compound & symmetry & case & method & remark & result & lab value \\
\hline
PtCoFe2B2 & Fmm2 & - & r²SCAN & - & density of states within about 0.2 eV of the Fermi level 0.478 states/eV per atom; spin polarisation near the Fermi level -52.43 %; largest spin moment on one atom 2.483 μB & - \\
PbCuCoFe & F-43m & - & WC & doubtful & density of states within about 0.2 eV of the Fermi level 0.433 states/eV per atom; spin polarisation near the Fermi level -7.60 % & - \\
AlGa2NAs2 & P3m1 & - & PBEsol & - & density of states within about 0.2 eV of the Fermi level 0.073 states/eV per atom; shear modulus (Hill average) 38.68 GPa; Young's modulus (Hill average) 101.3 GPa; elastic constant C11 134.1 GPa; elastic constant C12 70.56 GPa; elastic constant C13 50.04 GPa & - \\
CsCl-type MnPt & - & at a pressure of 10 GPa & PBE & - & density of states within about 0.2 eV of the Fermi level 0.710 states/eV per atom; spin polarisation near the Fermi level -48.88 %; largest spin moment on one atom 3.738 μB & MnPt (ordered) at ambient pressure: ordered moment = 4.3 μB (for Mn, neutron diffraction) \\
Ti3Co2NiSi3 & Amm2 & +1.5% biaxial strain in the (001) plane & r²SCAN & - & density of states within about 0.2 eV of the Fermi level 0.651 states/eV per atom & - \\
Ge2SbAuO5 & P3m1 & - & LAK & - & density of states within about 0.2 eV of the Fermi level 0.313 states/eV per atom & - \\
GdS & Fm-3m & - & WC & not the ground state & density of states within about 0.2 eV of the Fermi level 0.771 states/eV per atom; mean Fermi velocity 4.620 10⁵ m/s; spin polarisation near the Fermi level -50.73 %; largest spin moment on one atom 6.805 μB & - \\
HfCo2Si2 & I4/mmm & - & PBE & - & density of states within about 0.2 eV of the Fermi level 0.527 states/eV per atom & - \\
beta-Zr & - & - & PBE & - & density of states within about 0.2 eV of the Fermi level 1.845 states/eV per atom; mean Fermi velocity 4.063 10⁵ m/s; Drude plasma energy (mean over directions) 6.341 eV; resistivity times mean free path, ρλ (mean over directions) 5.726 10⁻¹⁶ Ω m²; energy relative to the hcp structure 83.45 meV/atom & - \\
hexagonal BaVSe3 & P63/mmc & - & r²SCAN & - & density of states within about 0.2 eV of the Fermi level 0.523 states/eV per atom; spin polarisation near the Fermi level 83.70 %; largest spin moment on one atom 1.541 μB & - \\
Co2Pd & Immm & +3% biaxial strain in the (001) plane & PBEsol & - & density of states within about 0.2 eV of the Fermi level 1.177 states/eV per atom; mean Fermi velocity 2.818 10⁵ m/s; spin polarisation near the Fermi level -76.50 %; largest spin moment on one atom 1.788 μB; mean in-plane stress, positive in tension 9.606 GPa & - \\
Ta3HfC4 & C2/m & - & RPBE & - & density of states within about 0.2 eV of the Fermi level 0.288 states/eV per atom & - \\
CdIn2GeO6 & P-6m2 & - & PBE & - & density of states within about 0.2 eV of the Fermi level 0.087 states/eV per atom & - \\
NbN & Fm-3m & - & SCAN & doubtful & density of states within about 0.2 eV of the Fermi level 0.424 states/eV per atom & - \\
In4SbBi3 & Amm2 & - & PBE & - & density of states within about 0.2 eV of the Fermi level 0.284 states/eV per atom & - \\
Ta3SiC4 & P-43m & - & PBE & - & density of states within about 0.2 eV of the Fermi level 0.554 states/eV per atom & - \\
AlB2-type YB2 & - & +2% equibiaxial strain in (0001), other strain components zero & PBE & - & density of states within about 0.2 eV of the Fermi level 0.318 states/eV per atom; mean Fermi velocity 6.022 10⁵ m/s; energy relative to the unstrained cell 11.85 meV/atom; mean in-plane stress, positive in tension 7.749 GPa & - \\
Co8PN & P-42m & - & PBEsol & - & density of states within about 0.2 eV of the Fermi level 1.077 states/eV per atom; spin polarisation near the Fermi level -27.95 %; largest spin moment on one atom 1.137 μB & - \\
PtHfTe4 & P2/m & - & LDA+SOC & - & density of states within about 0.2 eV of the Fermi level 0.468 states/eV per atom & - \\
NbTaS2Se2 & - & sheet, uniaxially strained by -2% along a shortest lattice vector & PBEsol & - & density of states within about 0.2 eV of the Fermi level 0.521 states/eV per atom; energy relative to the unstrained cell 4.177 meV/atom; uniaxial stress, positive in tension -1.963 N/m & - \\
NbC & P3m1 & - & PBEsol & - & density of states within about 0.2 eV of the Fermi level 0.767 states/eV per atom & - \\
AuLi & R-3m & - & PBEsol & - & density of states within about 0.2 eV of the Fermi level 0.287 states/eV per atom; mean Fermi velocity 10.16 10⁵ m/s; energy relative to the P2/m structure 58.14 meV/atom & - \\
W2IrPt & Pmm2 & +2% uniaxial strain along [010] & PBEsol & - & density of states within about 0.2 eV of the Fermi level 0.490 states/eV per atom; mean Fermi velocity 5.416 10⁵ m/s; energy relative to the unstrained cell 10.32 meV/atom; uniaxial stress, positive in tension 11.11 GPa & - \\
CsCl-type ScMg & - & - & PBEsol+U & - & density of states within about 0.2 eV of the Fermi level 1.239 states/eV per atom; mean Fermi velocity 3.064 10⁵ m/s & - \\